Calculated properties

Si7Sn (Pmm2, no. 25), on the lattice of GeSi7 by LDA (remark: doubtful: the gap is so narrow that the bands may be crossed or inverted) → theoretical min. direct gap 0.155 eV
Mg2Cd2HgSe5 (Imm2) by PBEsol+D3 → theoretical min. direct gap 1.163 eV
CdSSe2Zn2 (Imm2, no. 44) by r²SCAN → theoretical min. direct gap 1.549 eV
M'-lutetium orthotantalate by RS-DDH → theoretical min. direct gap 6.628 eV
InBN2 (P-4m2), -0.75% biaxial strain in the (110) plane by HSE → theoretical min. direct gap 2.026 eV
AlAs2In5P4 (P3m1, no. 156), +2.4% biaxial strain in the (0001) plane by DD-RSH-CAM → theoretical min. direct gap 1.130 eV
Al2In2N7Sc3 (R-3m, no. 166), +2% biaxial strain in the (0001) plane, other dimensions held by HSE → theoretical min. direct gap 2.400 eV, strain energy per atom 14.55 meV/atom, average of the two in-plane principal stresses (tension taken as positive) 10.39 GPa
CdMg4O5 (I-4m2, no. 119) by HSE → theoretical min. direct gap 3.343 eV
Ba2Cl2HgO2 (C2/m, no. 12) by M05 → theoretical min. direct gap 6.653 eV
CsI3Na2 (P-3m1, no. 164) by HSE → theoretical min. direct gap 4.449 eV
NaLuS2 (sodium lutetium sulfide) (R-3m, no. 166), +3% biaxial strain in the (0001) plane, other dimensions held by HSE → theoretical min. direct gap 4.368 eV
Mg3Se2Te3Zn2 (R3m, no. 160) by HSE → theoretical min. direct gap 1.824 eV, hole effective mass mh* harmonically averaged over directions 0.362 m_e
TlInTe2 (thallium indium telluride) (I-4m2, no. 119), on the lattice of CsInTe2 by TPSSh → theoretical min. direct gap 1.091 eV
C6GeSi5 (C222, no. 21) by HSE → theoretical min. direct gap 2.346 eV
MgPb2Se3 (P-3m1, no. 164) by r²SCAN → theoretical min. direct gap 0.984 eV
Cd4Hg2Se2TeS3 (C2) by CAM-B3LYP → theoretical min. direct gap 3.470 eV